At the B3LYP-D4/C-PCM level, the second intermediate in the aqueous cleavage of the Ti-N bond of Ti(OH)3-NHTi(OH)3 (a cluster model of the oxidised surface of a nitride of Ti) by HF2⁻ (3 further explicit waters, etchant at 1 mol/L, a path on which the metal first binds the new group; at this point: with the bond whole and a new group other than water on the metal) shows a Ti–N_LG distance (LG: leaving group) of 2.144 angstrom. At the B3LYP-D4/C-PCM level, the first intermediate in the aqueous cleavage of the Ti-N bond of Ti(OH)3-NHTi(OH)3 (a cluster model of the oxidised surface of a nitride of Ti) by H2SO4 (3 further explicit waters, etchant at 1 mol/L, its parts already together, a path on which the metal first binds the new group; at this point: with the bond whole and a new group other than water on the metal) shows a Ti–N_LG distance (LG: leaving group) of 2.113 angstrom. According to ωB97X-D3(BJ), the gas-phase ligand exchange between Ti(N(CH3)2)4 and Si2H6 yielding Ti(N(CH3)2)3(SiH3) and SiH3N(CH3)2 has a Ti–N interatomic distance for the bond that reacts in the first reactant of 1.90 angstrom, a MBO(Ti–N) for the reacting bond in the first reactant of 0.96, a Hirshfeld charge q_Ti in reactant 1 of 0.51 e, a length of the reacting Si–Si bond in the second reactant of 2.33 angstrom, a Mayer bond order of the reactive silicon–silicon bond in reactant 2 of 0.95 and a Hirshfeld partial charge on Si at the reaction site of the second reactant of 0.2 e. At the ωB97X-D3(BJ) level, the transition state of the gas-phase silylation Ti(N(CH3)2)4 + SiH4 → Ti(N(CH3)2)3(SiH3) + HN(CH3)2 (singlet pathway) shows a length of the breaking Ti–N bond of 2.14 angstrom, a Mayer bond order of the breaking Ti–N bond of 0.51, a length of the breaking H–Si bond of 2.20 angstrom, a Mayer bond order of the breaking H–Si bond of 0.51, an interatomic distance R(Ti-Si) of the incipient bond of 3.79 angstrom and a MBO(Ti···Si) for the bond being formed of 0.12. At the B3LYP-D4/C-PCM level, the first transition state in the aqueous cleavage of the Ti-N bond of Ti(OH)3-NHTi(OH)3 (a cluster model of the oxidised surface of a nitride of Ti) by H3PO4 (3 further explicit waters, etchant at 1 mol/L, a path on which the metal first binds the new group; at this point: Ti-O forms) shows a Ti–N_LG distance (LG: leaving group) of 2.062 angstrom, an imaginary frequency magnitude of 89 cm^-1, a titanium–oxygen separation along the forming bond of 3.204 angstrom and an angle of the bond being formed to the leaving-group bond of 69 deg. According to B3LYP-D4/C-PCM, the second transition state in the aqueous cleavage of the Ti-N bond of Ti(OH)3-NHTi(OH)3 (a cluster model of the oxidised surface of a nitride of Ti) by H2O2 (keeping its O-O bond) (3 further explicit waters, etchant at 1 mol/L, a path on which the metal first binds the new group; at this point: H transfer) has a Ti–N_LG distance (LG: leaving group) of 2.125 angstrom and an imaginary frequency magnitude of 433 cm^-1. According to B3LYP-D4/C-PCM, the intermediate in the aqueous cleavage of the Ti-N bond of Ti(OH)3-NHTi(OH)3 (a cluster model of the oxidised surface of a nitride of Ti) by acetic acid (3 further explicit waters, etchant at 1 mol/L, a path on which the metal first binds the new group; at this point: with the bond whole and a new group other than water on the metal) has a Ti–N_LG distance (LG: leaving group) of 2.161 angstrom. According to ωB97X-D3(BJ), the transition state of the gas-phase protolysis Ti(N(CH3)2)4 + N2H4 → Ti(N(CH3)2)3(NH2NH) + HN(CH3)2 (singlet pathway) has a length of the breaking Ti–N bond of 2.18 angstrom, a Mayer bond order of the breaking Ti–N bond of 0.52, a length of the breaking H–N bond of 1.19 angstrom, a Mayer bond order of the breaking H–N bond of 0.56, an interatomic distance R(Ti-N) of the incipient bond of 2.23 angstrom and a MBO(Ti···N) for the bond being formed of 0.73. According to ωB97X-D3(BJ), gaseous Ti(NH3)⁺ (quartet, cation of: amminetitanium) has a Ti–N separation of 2.261 angstrom. According to ωB97X-D3(BJ), the reactant complex of the gas-phase protolysis Ti(N(CH3)2)4 + HCOOH → Ti(N(CH3)2)3(HCOO) + HN(CH3)2 (singlet state) has a Ti–N distance (bond broken in the reaction) of 2.00 angstrom, a Ti–N Mayer BO (bond cleaved in the reaction) of 0.67, a H–O distance (bond broken in the reaction) of 1.04 angstrom, a H–O Mayer BO (bond cleaved in the reaction) of 0.79, a Ti–O separation for the bond created by the reaction of 3.72 angstrom and a Ti–O Mayer BO (bond made in the reaction) of 0.07. At the B3LYP-D4/C-PCM level, the first intermediate in the aqueous cleavage of the Ti-N bond of Ti(OH)3-NHTi(OH)3 (a cluster model of the oxidised surface of a nitride of Ti) by NH2OH (by its O) (3 further explicit waters, etchant at 1 mol/L, a path on which the metal first binds the new group; at this point: with the bond whole and a new group other than water on the metal) shows a Ti–N_LG distance (LG: leaving group) of 2.127 angstrom. At the B3LYP-D4/C-PCM level, the second intermediate in the aqueous cleavage of the Ti-N bond of Ti(OH)3-NHTi(OH)3 (a cluster model of the oxidised surface of a nitride of Ti) by H2SO4 (3 further explicit waters, etchant at 1 mol/L, its parts already together, a path on which the metal first binds the new group; at this point: with the bond whole and a new group other than water on the metal) shows a Ti–N_LG distance (LG: leaving group) of 2.118 angstrom. At the B3LYP-D4/C-PCM level, the second intermediate in the aqueous cleavage of the Ti-N bond of Ti(OH)3-NH2 (a cluster model of the oxidised surface of a nitride of Ti) by H3PO4 (3 further explicit waters, etchant at 1 mol/L, a path on which the metal first binds the new group; at this point: with the bond whole and a new group other than water on the metal) shows a Ti–N_LG distance (LG: leaving group) of 2.163 angstrom. At the B3LYP-D4/C-PCM level, the second intermediate in the aqueous cleavage of the Ti-N bond of Ti(OOH)(OH)2-NHTi(OH)3 (a cluster model of titanium nitride in peroxide) by H3PO4 (3 further explicit waters, etchant at 1 mol/L, a path on which the metal first binds the new group; at this point: with the bond whole and a new group other than water on the metal) shows a Ti–N_LG distance (LG: leaving group) of 2.104 angstrom. According to ωB97X-D3(BJ), the gas-phase ligand exchange between Ti(N(CH3)2)4 and SiH4 yielding Ti(N(CH3)2)3(SiH3) and HN(CH3)2 has a Ti–N interatomic distance for the bond that reacts in the first reactant of 1.90 angstrom, a MBO(Ti–N) for the reacting bond in the first reactant of 0.96, a Hirshfeld charge q_Ti in reactant 1 of 0.51 e, a length of the reacting H–Si bond in the second reactant of 1.48 angstrom and a Mayer bond index for the H-Si bond that reacts in the second reactant of 0.96. According to B3LYP-D4/C-PCM, the transition state in the aqueous cleavage of the Ti-N bond of Ti(OH)3-NHTi(OH)3 (a cluster model of the oxidised surface of a nitride of Ti) by water (3 further explicit waters, in pure water, hydrolysis; at this point: Ti-N breaks) has a Ti–N_LG distance (LG: leaving group) of 3.000 angstrom and an imaginary frequency magnitude of 100 cm^-1. At the ωB97X-D3(BJ) level, an intermediate of the gas-phase ligand exchange Ti(N(CH3)2)4 + AlH3 → TiH(N(CH3)2)3 + AlH2(N(CH3)2) (singlet, with both the old and the new bonds) shows a Ti–N distance (bond broken in the reaction) of 2.12 angstrom, a Ti–N Mayer BO (bond cleaved in the reaction) of 0.54, an Al–H distance (bond broken in the reaction) of 1.65 angstrom, an Al–H Mayer BO (bond cleaved in the reaction) of 0.64, a Ti–H separation for the bond created by the reaction of 2.06 angstrom and a Ti–H Mayer BO (bond made in the reaction) of 0.29. According to B3LYP-D4/C-PCM, the first transition state in the aqueous cleavage of the Ti-N bond of Ti(OOH)(OH)2-NHTi(OH)3 (a cluster model of titanium nitride in peroxide) by H2O2 (keeping its O-O bond) (3 further explicit waters, etchant at 1 mol/L, a path on which the metal first binds the new group; at this point: Ti-O forms) has a Ti–N_LG distance (LG: leaving group) of 2.078 angstrom, an imaginary frequency magnitude of 63 cm^-1, a titanium–oxygen separation along the forming bond of 3.161 angstrom and an angle of the bond being formed to the leaving-group bond of 68 deg. According to B3LYP-D4/C-PCM, the first transition state in the aqueous cleavage of the Ti-N bond of Ti(OH)3-NH2 (a cluster model of the oxidised surface of a nitride of Ti) by H2O2 (keeping its O-O bond) (3 further explicit waters, etchant at 1 mol/L, a path on which the metal first binds the new group; at this point: Ti-O forms) has a Ti–N_LG distance (LG: leaving group) of 2.215 angstrom, an imaginary frequency magnitude of 73 cm^-1, a titanium–oxygen separation along the forming bond of 3.130 angstrom and an angle of the bond being formed to the leaving-group bond of 67 deg. At the B3LYP-D4/C-PCM level, the first transition state in the aqueous cleavage of the Ti-N bond of Ti(OH)3-NHTi(OH)3 (a cluster model of the oxidised surface of a nitride of Ti) by acetic acid (3 further explicit waters, etchant at 1 mol/L, a path on which the metal first binds the new group; at this point: Ti-O forms) shows a Ti–N_LG distance (LG: leaving group) of 2.089 angstrom, an imaginary frequency magnitude of 40 cm^-1, a titanium–oxygen separation along the forming bond of 3.007 angstrom and an angle of the bond being formed to the leaving-group bond of 68 deg. At the ωB97X-D3(BJ) level, the gas-phase protolysis Ti(N(CH3)2)4 + NH3 → Ti(N(CH3)2)3(NH2) + HN(CH3)2 shows a newly formed Ti–N bond distance in product 1 of 1.93 angstrom, a MBO of the newly formed Ti–N bond in product 1 of 1.04, a Hirshfeld charge q(Ti) in the first product of 0.51 e, an interatomic distance R(H-N) of the newly created bond in the second product of 1.01 angstrom and a Mayer bond order (MBO) of the newly formed H–N bond in the second product of 0.98. At the ωB97X-D3(BJ) level, the gas-phase protolysis TiI4 + N2H4 → Ti(NH2NH)I3 + HI shows a newly formed Ti–N bond distance in product 1 of 1.83 angstrom, a MBO of the newly formed Ti–N bond in product 1 of 1.54, a Hirshfeld charge q(Ti) in the first product of 0.26 e, an interatomic distance R(H-I) of the newly created bond in the second product of 1.61 angstrom and a Mayer bond order (MBO) of the newly formed H–I bond in the second product of 0.99. At the B3LYP-D4/C-PCM level, the second transition state in the aqueous cleavage of the Ti-N bond of Ti(OH)3-NHTi(OH)3 (a cluster model of the oxidised surface of a nitride of Ti) by NH3 (3 further explicit waters, etchant at 1 mol/L, a path on which the metal first binds the new group; at this point: Ti-N breaks) shows a Ti–N_LG distance (LG: leaving group) of 3.249 angstrom and an imaginary frequency magnitude of 85 cm^-1. According to B3LYP-D4/C-PCM, the first transition state in the aqueous cleavage of the Ti-N bond of Ti(OH)3-NHTi(OH)3 (a cluster model of the oxidised surface of a nitride of Ti) by H2PO4⁻ (3 further explicit waters, etchant at 1 mol/L, a path on which the metal first binds the new group; at this point: Ti-O forms) has a Ti–N_LG distance (LG: leaving group) of 2.042 angstrom, an imaginary frequency magnitude of 79 cm^-1, a titanium–oxygen separation along the forming bond of 3.080 angstrom and an angle of the bond being formed to the leaving-group bond of 65 deg. At the ωB97X-D3(BJ) level, gaseous Ti(NMe2)2(OH)⁻ (singlet, anion of: bis(dimethylamido)(hydroxo)titanium) (remark: a ground state's spin is unsure) shows a Ti(center)–N(ligand) distance of 1.981 angstrom, a Ti–O separation of 1.908 angstrom, a θ(N–Ti–N) of 116 deg, a smallest N–Ti–O bond angle of 120 deg and a largest nitrogen–titanium–oxygen bond angle of 123 deg. At the PBE0-D3(BJ) level, gaseous Ti(NEtMe)4 shows a R(Ti-N), central atom-ligand of 1.903 angstrom, a q_IAO of the central Ti of 1.32 e and a QTAIM charge on the central Ti of 2.12 e. At the ωB97X-D3(BJ) level, the transition state of the gas-phase reaction Ti(N(CH3)2)4 + SiH(NH2)3 → TiH(N(CH3)2)3 + Si(NH2)3(N(CH3)2) (singlet path; second reactant: a molecular model of a hydride on nitride; surface modeled: silicon nitride) shows a length of the breaking Ti–N bond of 2.01 angstrom, a Mayer bond order of the breaking Ti–N bond of 0.71, a length of the breaking Si–H bond of 1.51 angstrom, a Mayer bond order of the breaking Si–H bond of 0.75, an interatomic distance R(Ti-H) of the incipient bond of 2.09 angstrom and a MBO(Ti···H) for the bond being formed of 0.17.